First-principles data

Cu2ZnSiS2Se2 (space group Fmm2), -3% biaxial strain in the (001) plane, other dimensions held by HSE06 hybrid DFT (remark: without LO-TO splitting) -> top optical phonon 510 cm-1